Calculated properties

CH3OH* → CH3* + OH* on the Mo(110) surface with 1.7 PhEt nm⁻² preadsorbed, 1.75 nm² cell, PhEt: ethylbenzene | rev-vdW-DF2 (remark: not checked against measurements; the search may have missed a lower arrangement of the layer) | reaction energy E_rxn, non-interacting separate adsorbates -1.94 eV
W (Im-3m), step along [01-1] (that of faces tilted towards (111)) on the (211) surface, unreconstructed, one layer high | LDA on rescaled PBEsol geometries (remark: the same calculation in r2SCAN+rVV10 missed its lab check; not converged with the slab's thickness or the k-mesh; depends on the convention for the terraces' area, here their perpendicular projection) | step energy anisotropy β(this step)/β(step ∥ [-111]) 1.30 | isolated-ledge energy per unit length extrapolated from vicinal surfaces with 6.4–14.6 Å wide terraces 99.9 meV/Å
Re (P63/mmc), N–vacancy complex, N in 5-fold Re coordination | DFT-r2SCAN | N vibrational energy ħω (lowest of three modes, frozen host lattice) 51 meV | second-lowest of the three local vibrational mode energies of N (host atoms fixed) 80 meV | vibrational quantum hν of N in a rigid host (stiffest of three modes) 82 meV
HfZrO4 (Pc), Al on Hf's site next to Ti on Hf's site, polar orthorhombic phase, Hf and Zr in alternate (001) planes, charge -2, spin 1/2, about C1 symmetry, nucleus: O with 2 Zr at 2.09 to 2.22 Å, 1 Al at 2.10 Å and 1 Ti at 2.12 Å, 2.12 Å from the atom with the most spin | r²SCAN on HSE06 geometries (remark: in a test radical the isotropic part was over 25% off the all-electron value) | a_iso(¹⁷O) -0.19 MHz | ¹⁷O anisotropic HFCC A_aniso (A∥ = A_iso + 2A_aniso) -2.07 MHz
α-cristobalite SiO2(101) slab bearing 4.9 single silanols (≡Si-OH) per square nanometer of surface, band of the Si-O stretch of O bonded to Hf and Si (mixed with the Hf-O stretch of O bonded to Hf and Si; one mode per cell) at the reacting site before the step O-HfCl3* + H2 → O-HfHCl2* + HCl (earlier: HfCl4 binds at O-H and loses Cl as HCl), simulation cell of 1.6 nm² | r²SCAN+rVV10 (remark: such values missed their lab check in r2SCAN+rVV10) | harmonic vibrational wavenumber ν̃ 1029 cm^-1 | harmonic band position after H → D exchange 1031 cm^-1
Ni-terminated δ-Ni2Si(100) (axes b < a < c) precovered with 15.3 Si per nm² with adsorbed atomic I, A = 1.05 nm² | rev-vdW-DF2 (remark: this method missed its lab check on clean surfaces) | E_ad (negative = bound) -2.55 eV | adsorption energy penalty vs. the clean surface (positive = weaker binding) 0.56 eV
HCOOH adsorbed on the bare (100) facet of Cu, coverage 0.99 × 10¹⁴ cm⁻², molecular state | r²SCAN+rVV10 | distortion energy of the surface on adsorption 0.04 eV | E_def(adsorbate) 0.07 eV | adsorbate-surface interaction energy relative to the deformed fragments -0.81 eV | nonlocal dispersion contribution to the adsorption energy -0.21 eV | change in zero-point energy upon adsorption 0.01 eV | ω_max of the adsorbate (harmonic) 3144 cm^-1
gaseous WO(PH2)F3 | ωB97X-D3(BJ) | electric dipole moment 1.15 D
α-Ga2O3, P replacing O, BTE-RTA, T = 300 K, n_def = 1 × 10^20 cm^-3, charge q = +5, P relaxed into a vacancy–P_i-like complex, phonon–electron scattering omitted | PBEsol (partly with r²SCAN force constants) + T-matrix and Boltzmann transport (remark: the same calculation in r2SCAN missed its lab check on dopants that give free carriers; the defect's scattering is probably a little low) | phonon frequency at 50% cumulative lattice thermal conductivity 2.0 THz | MFP at the 50% point of the phonon thermal conductivity accumulation function 47 nm
P21/c monoclinic phase of HfO2 with Sc dopants at 12.5% of cation sites and charge-neutralizing O vacancies at 3.12% of sites, on a (001) polar-phase template at -2% epitaxial strain, in its own energetically favored orientation, one Hf28Sc4O62 quasirandom configuration | DFT-r2SCAN (remark: not checked against measurements) | energy referenced to the polar Pca21 film -41.9 meV per formula unit
TaN (P-62m), Si migration by the vacancy mechanism, on Ta's site, paired with a vacancy of Ta | PBEsol on r²SCAN geometries (remark: not checked against measurements; activation energies built on it missed their lab check) | energy barrier for migration parallel to [001] 3.81 eV | E_m (3D), upper bound 5.19 eV | highest saddle-point energy for solute jumps, relative to the most stable solute–vacancy pair 3.68 eV
monoclinic HfO2, Ba replacing Hf neighboring F replacing O, charge 0, spin 1/2, on the O site with 3 Hf at a mean 2.08 Å, about C1 symmetry, nucleus: Hf with 8 O at 2.04 to 2.88 Å, 2.16 Å from the atom with the most spin | r²SCAN on HSE06 geometries (remark: this charge is never the stable one) | atomic spin population (Voronoi partitioning) -0.007 electrons
2H-MoSe2 (P63/mmc) substitutionally doped with chlorine to 3.2×10²⁰ cm⁻³ (1% of the selenium sites), bulk layered crystal, periodic neutral dopants, undoped r2SCAN+rVV10 lattice, site symmetry 3m, no SOC | r²SCAN on r²SCAN+rVV10 geometries (remark: not checked against measurements; another form is close in energy, and other methods may prefer it) | doping-induced conduction band edge shift ΔE_c for the lowest split level (majority spin) -0.059 eV | majority-spin spectral weight of the lowest CBM sublevel 66 % | dopant-induced energy shift of the second-lowest level arising from conduction-band-edge splitting in the majority-spin channel 0.017 eV | spectral weight of the second-lowest CBM-derived level (majority spin) 28 %
H-covered AlN(0001), neutral Sb atom on N's site, H on three top atoms in four, 1.00 nm² cell | HSE06-D3(BJ)//r²SCAN+rVV10 (remark: includes a rearrangement of the surface; its k-points omit Γ, so the gap may be too wide) | calculated E_g of the slab (surface states included) with Sb in layer 2 2.97 eV | E_HOMO − E_vac of the slab with Sb in the second atomic layer -7.20 eV | slab LUMO energy with Sb in the second atomic layer, vacuum-referenced -4.23 eV | calculated gap of the thin slab with its surface states (with Sb in the fourth atomic layer) 3.64 eV | highest occupied level of the slab (with Sb in the fourth atomic layer, relative to vacuum) -7.82 eV | lowest unoccupied level of the slab (with Sb in the fourth atomic layer, relative to vacuum) -4.17 eV
CoSi (P213), interstitial Cl, lowest-energy site, Cl coordinated by 2 Co and 2 Si, host Si pushed off lattice sites | DFT-r2SCAN | Cl vibrational energy ħω (lowest of three modes, frozen host lattice) 44 meV | second-lowest of the three local vibrational mode energies of Cl (host atoms fixed) 53 meV | vibrational quantum hν of Cl in a rigid host (stiffest of three modes) 61 meV
•In≡As2O dangling bond with an added H, near the Al2O3/InAs(001) interface with In termination, bottom cation-terminated (001) InAs/Al2O3 interface #2, site 0.5 Å into InAs | DFT-HSE06 (remark: one site in one model; a nearby site is lower; a lower state of another sort isn't counted; a lower structure may be missing; not checked against measurements) | passivation energy ΔE_pass w.r.t. molecular H2 at E_F − E_VBM = E_g/2 in InAs (< 0 if exothermic) 0.75 eV
amorphous In-Ga oxide (In:Ga = 2:1), O atom (bonded to 3 In at 2.07 Å), defect-free, quenched sample 6 | DFT-r2SCAN (remark: such values missed their lab check; a learned potential made the glass) | ¹⁷O quadrupolar coupling constant C_Q 5.84 MHz | quadrupole asymmetry parameter η 0.34
amorphous indium gallium zinc oxide with an atomic ratio of In:Ga:Zn = 1:3:6, Ga atom (bonded to 4 O; 2.39 Å from the defect) at an O vacancy holding two H (charge +2; as one H on metal and a hydroxyl; the missing O was bonded to 4 Zn; nearest metals Zn at 1.8 Å, Zn at 2.1 Å, Zn at 2.7 Å, Zn at 2.9 Å and Ga at 3.5 Å) | DFT-r2SCAN (remark: not checked against measurements; a learned potential made the glass; without the cell's charged background, about 0.2 eV higher per unit of positive charge; with the core hole its sign may differ) | Ga 1s binding energy shift in the initial-state approximation, relative to the Ga mean in the pristine film 0.71 eV | initial-state contribution to the Ga 1s binding energy shift, referenced to the same atom with no defect present 0.93 eV
the aqueous cleavage of the Si-O bond of Si(OH)3-OGe(OH)3 (a cluster model of SiGe's oxide) by H2F3⁻, 3 further explicit waters, etchant at 1 mol/L, associative path | ωB97M-V/SMD//B3LYP-D4 (remark: this method missed its lab check) | gas-phase electronic term ΔE‡_gas of the Gibbs energy of activation at 25 °C 24.4 kJ mol⁻¹ | contribution of implicit solvation to the free energy of activation at 25 °C 7.3 kJ mol⁻¹ | zero-point energy contribution to the Gibbs free energy of activation at 25 °C 3.9 kJ mol⁻¹ | finite-temperature enthalpy correction to the Gibbs free energy barrier (without ZPVE) at 25 °C -2.9 kJ mol⁻¹ | −TΔS contribution to ΔG‡ at 25 °C 6.1 kJ mol⁻¹
the gas-phase abstraction Ni(tmeda)Cl2 + F → Ni(CH3N(CH3)CH2CHN(CH3)CH3)Cl2 + HF, tmeda: tetramethylethylenediamine | transition-state theory with Eckart tunneling on ωB97M-V//ωB97X-D3(BJ) (remark: not checked against measurements; in ωB97M-V at 300 °C it's limited by collisions, so only an upper bound; spin-contaminated; part of the path wasn't followed, so the barrier may be higher; overstated, as the saddle lies below the reactants) | log10 of the per-collision reaction probability at 100 °C in the high-pressure limit 0.0 | log10 of the per-collision reaction probability at 200 °C in the high-pressure limit 0.0 | log10 of the per-collision reaction probability at 300 °C in the high-pressure limit 0.0 | log10 of the per-collision reaction probability at 400 °C in the high-pressure limit 0.0
Ga-Zn-O in the amorphous phase (Ga:Zn at. ratio 1:1), Ga atom (bonded to 4 O; 2.66 Å from the defect) at interstitial H (charge +1; as a hydroxyl; nearest metals Ga at 2.3 Å, Zn at 2.4 Å, Zn at 2.5 Å, Ga at 2.7 Å and Ga at 2.8 Å) | DFT-r2SCAN (remark: such values missed their lab check; a learned potential made the glass) | ⁷¹Ga quadrupolar coupling constant C_Q -13.2 MHz | quadrupole asymmetry parameter η 0.81
H-terminated Si(110) (one H per surface Si atom), etch step (*Si)(*SiH)2Si(OH) + H2O(g) + NH3(g) → (*SiH)2Si(OH)2 + *SiH + NH3(g) (H2O breaking the Si-Si back bond, with NH3 as the proton's relay), in-plane cell area of 1.25 nm² | r²SCAN+rVV10 (remark: the saddle covers only a later part of the step) | Si-O distance at the transition state (a bond that the reaction forms) 1.65 Å | N-H distance at the transition state (a bond that the reaction forms) 1.02 Å | Si-H distance at the transition state (a bond that the reaction forms) 1.78 Å | oxygen–hydrogen separation in the transition state for the bond that breaks 4.40 Å | nitrogen–hydrogen separation in the transition state for the bond that breaks 1.37 Å | scissile Si–Si bond length in the transition-state geometry 4.25 Å
tetragonal SrTiO3 (I4/mcm), Re on Ti's site, charge +2, spin 1/2, about C1 symmetry, nucleus: O with 1 Re at 1.95 Å, 1 Ti at 2.02 Å and 2 Sr at 2.72 to 2.74 Å, 1.95 Å from the atom with the most spin | DFT-HSE06 (remark: some of the distortion may be the host's own) | ¹⁷O principal hyperfine coupling constant (smallest in magnitude) 7.80 MHz | principal component of A(¹⁷O) with the second-largest magnitude 8.47 MHz | largest-magnitude principal value of the ¹⁷O hyperfine tensor -24.8 MHz | A_iso^core(¹⁷O) 7.71 MHz
β-Si3N4(0001) surface terminated with 6.0 NH2 and 6.0 NH per nm², band of the Si-N stretch of NH bonded to Hf and Si (one mode per cell) at the reacting site after the step N-H* + Hf(NMe2)4 → N-Hf(NMe2)3* + HNMe2, simulation cell of 1.5 nm² | r²SCAN+rVV10 (remark: the product may have lower forms) | d_avg of the bonds involved in the stretching mode 1.701 Å | bond-parallel Cartesian force constant k_∥ between the two bonded atoms 21.3 eV/Å² | share of the assigned vibration in the band 55 %